Within HSE06 hybrid DFT, Al₃As₅B₂ (space group Imm2, no. 44) (under biaxial strain of +1.5% in the (100) plane) is found to have a longest distance from As to its first shell of neighbours of 2.478 Å and a strain normal to the (100) plane of -0.651 %. the lithium yttrium lutetium arsenide Li₆YLuAs₄ (space group C2/m, no. 12) (under biaxial strain of +2% in the (100) plane) was studied in HSE06 hybrid DFT, where its longest distance from As to its first shell of neighbours equals 3.032 Å and its strain normal to the (100) plane equals -0.671 %. AsCl2Br (space group P1) (at 8 GPa) was studied in HSE06+D3, where its longest distance from As to its first shell of neighbours equals 2.349 Å and its change in volume equals -37.79 %. Within r2SCAN meta-GGA, ordered In₀.₈Ga₀.₂As (space group Imm2, no. 44) ([100] axis strained uniaxially by -3%) is found to have a longest distance from As to its first shell of neighbours of 2.648 Å and a mean transverse strain of 0.773 %. Within r2SCAN meta-GGA, ordered In₀.₅Al₀.₅As₀.₅Sb₀.₅ (space group Pmm2, no. 25) (under biaxial strain of -3.6% in the (100) plane) is found to have a longest distance from As to its first shell of neighbours of 2.609 Å and a strain normal to the (100) plane of 2.647 %. the copper lead arsenide CuPb₂As₃ (space group Cc, no. 9) (under biaxial strain of +1.5% in the (010) plane) was studied in r2SCAN meta-GGA, where its longest distance from As to its first shell of neighbours equals 2.405 Å and its strain normal to the (010) plane equals -1.155 %. Within r2SCAN meta-GGA, AsB₄P₂Sb (space group Amm2, no. 38) (under 2.5 GPa pressure) is found to have a longest distance from As to its first shell of neighbours of 2.097 Å and a change in volume of -1.692 %. AlAsGa₃N₃ (space group Pm, no. 6) (under biaxial strain of +2.4% in the (001) plane) was studied in r2SCAN meta-GGA, where its longest distance from As to its first shell of neighbours equals 2.373 Å and its strain normal to the (001) plane equals -1.587 %. Within r2SCAN meta-GGA, the strontium aluminum arsenide Sr₃Al₂As₄ (space group C2/c, no. 15) (under biaxial strain of -0.75% in the (100) plane) is found to have a longest distance from As to its first shell of neighbours of 2.523 Å and a strain normal to the (100) plane of 0.452 %. Within HSE06 hybrid DFT, Ga4PAsSb2 (space group Pmm2) (-1.5% uniaxial strain along [010]) is found to have a longest distance from As to its first shell of neighbours of 2.500 Å and a mean transverse strain of 0.323 %. Within r2SCAN meta-GGA, ordered In₀.₂₅Al₀.₇₅P₀.₂₅As₀.₇₅ (space group Pmm2, no. 25) is found to have a longest distance from As to its first shell of neighbours of 2.604 Å. ordered ScP₀.₂₅As₀.₇₅ (space group Cmmm, no. 65) ([010] axis strained uniaxially by -3%) was studied in r2SCAN meta-GGA, where its longest distance from As to its first shell of neighbours equals 2.758 Å and its mean transverse strain equals 0.457 %. AsLa₂P₄Sc₃ (space group Imm2, no. 44) was studied in r2SCAN meta-GGA, where its longest distance from As to its first shell of neighbours equals 2.982 Å. ordered Ga₀.₆Al₀.₄As₀.₂Sb₀.₈ (space group Imm2, no. 44) ([010] axis strained uniaxially by +1.5%) was studied in HSE06 hybrid DFT, where its longest distance from As to its first shell of neighbours equals 2.556 Å and its mean transverse strain equals -0.348 %. Within HSE06 hybrid DFT, ordered In₀.₂₅Ga₀.₅Al₀.₂₅As (space group Pmm2, no. 25) is found to have a longest distance from As to its first shell of neighbours of 2.610 Å. ordered Sn₀.₈₇₅Ge₀.₁₂₅AsSe (space group P2, no. 3) (under 1 GPa pressure) was studied in r²SCAN+D3(BJ), where its longest distance from As to its first shell of neighbours equals 2.648 Å and its change in volume equals -4.168 %. As₂Se₃ (space group C2/m, no. 12) ([100] axis strained uniaxially by -1.5%) was studied in r²SCAN+D3(BJ), where its longest distance from As to its first shell of neighbours equals 2.826 Å and its mean transverse strain equals 0.118 %. As₃GaIn₆Sb₄ (space group Cm, no. 8) (under 4 GPa pressure) was studied in r2SCAN meta-GGA, where its longest distance from As to its first shell of neighbours equals 2.622 Å and its change in volume equals -6.762 %. AsF₃ (space group Pna2₁, no. 33) (under 3 GPa pressure) was studied in r²SCAN+D3(BJ), where its longest distance from As to its first shell of neighbours equals 1.759 Å and its change in volume equals -12.96 %. ordered In₀.₈Al₀.₂P₀.₂As₀.₈ (space group Imm2, no. 44) ([100] axis strained uniaxially by +3%) was studied in HSE06 hybrid DFT, where its longest distance from As to its first shell of neighbours equals 2.656 Å and its mean transverse strain equals -0.805 %. Within HSE06 hybrid DFT, ordered In₀.₇₅Al₀.₂₅As₀.₇₅Sb₀.₂₅ (space group Pmm2, no. 25) is found to have a longest distance from As to its first shell of neighbours of 2.674 Å. Within r²SCAN+D3(BJ), Sc3AsS2Se4 (space group Cm) (+2.25% uniaxial strain along [010]) is found to have a longest distance from As to its first shell of neighbours of 2.537 Å and a mean transverse strain of -0.515 %. La3Bi6SbAs2 (space group C2/m) (+0.5% biaxial strain in the (010) plane) was studied in r2SCAN meta-GGA, where its longest distance from As to its first shell of neighbours equals 3.635 Å and its strain normal to the (010) plane equals -0.297 %. Al₅AsGaP₅ (space group Cm, no. 8) (under biaxial strain of -1% in the (001) plane) was studied in r2SCAN meta-GGA, where its longest distance from As to its first shell of neighbours equals 2.432 Å and its strain normal to the (001) plane equals 0.586 %. Within HSE06 hybrid DFT, In3GaP3As (space group Pm) (at 4 GPa) is found to have a longest distance from As to its first shell of neighbours of 2.591 Å and a change in volume of -4.999 %. the cesium gold copper arsenide Cs₄AuCuAs₂ (space group C2/m, no. 12) ([100] axis strained uniaxially by +1.5%) was studied in r2SCAN meta-GGA, where its longest distance from As to its first shell of neighbours equals 2.509 Å and its mean transverse strain equals -0.636 %. Al₂As₃PSr₃ (space group C2, no. 5) ([100] axis strained uniaxially by +1.2%) was studied in HSE06 hybrid DFT, where its longest distance from As to its first shell of neighbours equals 2.531 Å and its mean transverse strain equals -0.283 %. Within r2SCAN meta-GGA, ordered AlP₀.₅As₀.₂₅Sb₀.₂₅ (space group Amm2, no. 38) (under biaxial strain of -0.75% in the (001) plane) is found to have a longest distance from As to its first shell of neighbours of 2.481 Å and a strain normal to the (001) plane of 0.705 %. Al₂AsBi₃GaIn (space group Pm, no. 6) (under 1 GPa pressure) was studied in r2SCAN meta-GGA, where its longest distance from As to its first shell of neighbours equals 2.664 Å and its change in volume equals -2.019 %. InGa2AlN2As2 (space group Pm) (at 4 GPa) was studied in r2SCAN meta-GGA, where its longest distance from As to its first shell of neighbours equals 2.498 Å and its change in volume equals -3.531 %. Within r2SCAN meta-GGA, the indium aluminum arsenide InAl₂As₃ (space group Imm2, no. 44) (under 2 GPa pressure) is found to have a longest distance from As to its first shell of neighbours of 2.621 Å and a change in volume of -2.665 %. Within r2SCAN meta-GGA, As₃In₅O₂S (space group Pmm2, no. 25) ([100] axis strained uniaxially by +1.6%) is found to have a longest distance from As to its first shell of neighbours of 2.659 Å and a mean transverse strain of -0.516 %.